Relaxed structures from a DFT study of the gas-phase protolysis VOCl3 + CH3CH(CH3)OH → VO(CH3CH(CH3)O)Cl2 + HCl

They can include metastable forms and fragments. Learned potentials proposed many of the starting structures.

A free molecule (3 C, 2 Cl, 7 H, 2 O and 1 V atoms, singlet), relaxed in ωB97X-D3(BJ):
15
pbc="F F F"
V -0.934 -1.813 -0.611
C -0.396 1.045 1.248
H -0.131 0.137 1.811
H -1.481 1.209 1.328
H 0.121 1.901 1.707
C 0.02 0.911 -0.209
H -0.26 1.823 -0.763
C 1.501 0.624 -0.403
H 1.792 -0.29 0.137
H 2.098 1.463 -0.013
H 1.736 0.496 -1.471
O -0.756 -0.132 -0.836
Cl -0.32 -2.857 -2.393
Cl -2.973 -2.269 -0.082
O -0.018 -2.246 0.552
